Compound; Symmetry; System; Functional; Remark; Result
Ruddlesden–Popper Ti₂Sr₃O₇; I4/mmm; strontium-site lithium, atomic position 4e: 0, 0, 0.18; r2SCAN with HSE06 band edges; further charges may be stable; "number of unpaired electrons in the +2 charge state 1; number of unpaired electrons in the -1 charge state 0.00"
clinopyroxene ZnCaGe₂O₆; -; germanium vacancy; r2SCAN with HSE06 band edges; -; number of unpaired electrons in the -4 charge state 0.00
BaAlBO₃F₂; P6̄2c; barium vacancy; r2SCAN with HSE06 band edges; -; "number of unpaired electrons in the -1 charge state 1; number of unpaired electrons in the -2 charge state 0.00"
magnesite (MgCO₃); R3̄c; magnesium vacancy; r2SCAN with HSE06 band edges; further charges may be stable; "number of unpaired electrons in the 0 charge state 2; number of unpaired electrons in the -1 charge state 1; number of unpaired electrons in the -2 charge state 0.00"
SrGeTeO₆; P312; oxygen-site fluorine; r2SCAN with HSE06 band edges; -; "number of unpaired electrons in the +1 charge state 0.00; number of unpaired electrons in the 0 charge state 1; number of unpaired electrons in the -1 charge state 0.00"
Al₂ZnGeN₄; I4̄2m; nitrogen-site oxygen; r2SCAN with HSE06 band edges; further charges may be stable; "number of unpaired electrons in the +1 charge state 0.00; number of unpaired electrons in the 0 charge state 1"
corundum-type Ta₂Mg₄O₉; P3̄c1; oxygen vacancy, 6f position, fractional coordinates 0.29, 0, 0.25; r2SCAN with HSE06 band edges; further charges may be stable; "number of unpaired electrons in the +2 charge state 0.00; number of unpaired electrons in the +1 charge state 1; number of unpaired electrons in the 0 charge state 0.00"
K3Cd2SbO6; C2/m; Mn on Sb's site; r2SCAN with HSE06 band edges; -; number of unpaired electrons in the -1 charge state 3
KAuI₄O₁₂; C2; gold vacancy; r2SCAN with HSE06 band edges; further charges may be stable; "number of unpaired electrons in the +3 charge state 0.00; number of unpaired electrons in the +1 charge state 2; number of unpaired electrons in the -1 charge state 0.00; number of unpaired electrons in the -3 charge state 0.00"
LaTmO3; Pnma; Cl on O's site, site 4c at 0.45 0.25 0.62; r2SCAN with HSE06 band edges; further charges may be stable; "number of unpaired electrons in the +1 charge state 0.00; number of unpaired electrons in the 0 charge state 1"
Ba3Y2O6; I4/mmm; La on Ba's site, site 2a at 0 0 0; r2SCAN with HSE06 band edges; further charges may be stable; "number of unpaired electrons in the +1 charge state 0.00; number of unpaired electrons in the 0 charge state 1"
AgGeSiP₃; Cm; germanium-site chromium; r2SCAN with HSE06 band edges; further charges may be stable; number of unpaired electrons in the -1 charge state 3
Bi₆MgO₁₆S₂; C2; oxygen-site fluorine, at (0, 0.28, 0.5) on the 2b Wyckoff position; r2SCAN with HSE06 band edges; -; "number of unpaired electrons in the +1 charge state 0.00; number of unpaired electrons in the 0 charge state 1; number of unpaired electrons in the -1 charge state 0.00"
Ca3Zn3Te2O12; Ia-3d; N on O's site; r2SCAN with HSE06 band edges; -; "number of unpaired electrons in the +1 charge state 2; number of unpaired electrons in the 0 charge state 1; number of unpaired electrons in the -1 charge state 0.00"
Li₃NaSiO₄; I4₁/a; silicon-site aluminum; r2SCAN with HSE06 band edges; further charges may be stable; "number of unpaired electrons in the 0 charge state 1; number of unpaired electrons in the -1 charge state 0.00"
PbTiO3; C2/c; Pb vacancy; r2SCAN with HSE06 band edges; further charges may be stable; "number of unpaired electrons in the +2 charge state 2; number of unpaired electrons in the -2 charge state 0.00"